First-principles data

With r²SCAN-D4//PBE0-D3(BJ), we obtain for the gas-phase reaction AsH2(OMe) → AsH + MeOH (remark: not checked against measurements) a reaction enthalpy at 298 K of 136.0 kJ/mol.
With r²SCAN-D4//ωB97X-D3(BJ), we obtain for the gas-phase ligand exchange Pt(acac)2 + BH3 → PtH(acac) + BH2OC(CH3)(CHC(CH3)(O)) (acac: acetylacetonate) (remark: not checked against measurements) a reaction enthalpy at 298 K of 0.9 kJ/mol.
Calculations on the gas-phase reaction Ti(N(CH3)2)4 + cyclo[NHSiH2NHSiH2] → Ti(cyclo[NSiH2NHSiH2])(N(CH3)2)3 + HN(CH3)2 (second reactant: a molecular model of a silazane ring of two Si; surface modeled: silicon nitride) with ωB97M-V//ωB97X-D3(BJ) (remark: not checked against measurements; a structure keeps a stray imaginary mode) yield a reaction enthalpy at 298 K of -26.7 kJ/mol, a Gibbs energy of reaction at 100 °C and 1 bar of -27.9 kJ/mol, a Gibbs energy of reaction at 200 °C and 1 bar of -27.8 kJ/mol, a Gibbs energy of reaction at 300 °C and 1 bar of -27.7 kJ/mol and a Gibbs energy of reaction at 400 °C and 1 bar of -27.5 kJ/mol.
Calculations on the gas-phase abstraction Pt(MeCp)(CH3)3 + CH3 → Pt(MeCp)(CH2)(CH3)2 + CH4 with r²SCAN-D4//ωB97X-D3(BJ) (remark: the same calculation in ωB97M-V missed its lab check on transition metals' reaction enthalpies) yield a reaction enthalpy at 298 K of -25.2 kJ/mol.
With PW6B95-D3(BJ)//ωB97X-D3(BJ), we obtain for the gas-phase reaction HfCpCl3 + Si(NH2)(OSiH3)3 → Hf(NH2)CpCl2 + SiCl(OSiH3)3 (second reactant: a molecular model of an amino group on oxide; surface modeled: silicon oxynitride) (remark: not checked against measurements) a reaction enthalpy at 298 K of 56.6 kJ/mol.
With ωB97M(2)//PBE0-D3(BJ), we obtain for the gas-phase reaction W(OtBu)6 + H2O → W(OH)(OtBu)5 + tBuOH (remark: not checked against measurements) a reaction enthalpy at 298 K of 1.1 kJ/mol.
Calculations on the gas-phase reaction CH3CH2CH3 → C2H5 + CH3 with PBE0-D3(BJ) yield a reaction enthalpy at 298 K of 362.5 kJ/mol and a reaction entropy at 298 K and 1 bar of 182 J/(mol K).
With r²SCAN-D4//ωB97X-D3(BJ), we obtain for the vapor-phase conversion of SnCl4 and CH3 into SnCl3 and CH3Cl by an abstraction mechanism a reaction enthalpy at 298 K of 0.0 kJ/mol.
Calculations on the gas-phase reaction ZnMe2 + HF → ZnMeF + CH4 with ωB97M-V//PBE0-D3(BJ) (remark: not checked against measurements) yield a reaction enthalpy at 298 K of -102.4 kJ/mol, a Gibbs energy of reaction at 298 K and 1 bar of -98 kJ/mol, a Gibbs energy of reaction at 500 K and 1 bar of -96 kJ/mol and a Gibbs energy of reaction at 700 K and 1 bar of -93 kJ/mol.
Calculations on the gas-phase reaction Co(EtCp)2 + HF → Co(EtCp)F + EtCpH with PBE0-D3(BJ) (remark: not checked against measurements; a ground state's spin is unsure) yield a reaction enthalpy at 298 K of 58.8 kJ/mol and a reaction entropy at 298 K and 1 bar of 83 J/(mol K).
Calculations on gas-phase NH3 activation by Pt(CH3)2(CO)2 through oxidative addition to yield PtH(CH3)2(NH2)(CO)2 with r²SCAN-D4//ωB97X-D3(BJ) (remark: the same calculation in ωB97M-V missed its lab check on transition metals' reaction enthalpies) yield a reaction enthalpy at 298 K of 146.8 kJ/mol.
Calculations on the gas-phase reaction Al(N(CH3)2)2(acac) → Al(N(CH3)2)(acac) + N(CH3)2 (acac: acetylacetonate) with r²SCAN+rVV10//PBE0-D3(BJ) (remark: not checked against measurements) yield a reaction enthalpy at 298 K of 339.5 kJ/mol.